1. antiperovskite Mn4N (Pm-3m), +1% uniaxial strain along [001]: r2SCAN meta-GGA density 6.121 g/cm³, mean distance to the nearest neighbour 2.155 Å, shortest distance from Mn to its first shell of neighbours 1.985 Å, longest distance from Mn to its first shell of neighbours 2.826 Å, mean transverse strain -0.346 % [experimental value: unstrained Mn4N (Pm-3m): density = 6.789 g/cm³ (X-ray density)]
2. Al5PAs2Sb2 (R3m): r2SCAN meta-GGA density 3.730 g/cm³, mean distance to the nearest neighbour 2.476 Å, lattice constant a 4.125 Å, lattice constant c 50.69 Å, mean distance from the Al site to its 4 nearest neighbours 2.531 Å
3. CCa2CuIr (P4/mmm): r2SCAN meta-GGA density 5.890 g/cm³, mean distance to the nearest neighbour 2.411 Å, lattice constant a 5.076 Å, lattice constant c 3.807 Å, mean distance from the Cu site to its 22 nearest neighbours 3.630 Å
4. Zr2MoC2N (P-3m1): r2SCAN meta-GGA density 7.444 g/cm³, mean distance to the nearest neighbour 2.258 Å, lattice constant a 3.239 Å, lattice constant c 7.767 Å, mean distance from the Mo site to its 6 nearest neighbours 2.235 Å
5. Ti2Mo2C3 (C2/m): r2SCAN meta-GGA density 6.785 g/cm³, mean distance to the nearest neighbour 2.095 Å, lattice constant a 10.07 Å, lattice constant b 3.046 Å, lattice constant c 5.272 Å, β of the conventional cell 101.5 °
6. Cs2Mg2S4Sr (C2/m): r2SCAN meta-GGA density 3.275 g/cm³, mean distance to the nearest neighbour 2.741 Å, lattice constant a 16.32 Å, lattice constant b 4.252 Å, lattice constant c 8.203 Å, β of the conventional cell 109.1 °
7. GaSc3Se3Te3 (Pm): r²SCAN+rVV10 density 4.927 g/cm³, mean distance to the nearest neighbour 2.587 Å, lattice constant a 6.761 Å, lattice constant b 4.038 Å, lattice constant c 10.46 Å, β of the conventional cell 103.5 °
8. AsAuS (Pnma): DFT (PBEsol) density 7.528 g/cm³, mean distance to the nearest neighbour 2.336 Å, lattice constant a 11.74 Å, lattice constant b 4.031 Å, lattice constant c 5.666 Å, mean distance from the Au site to its 4 nearest neighbours 2.474 Å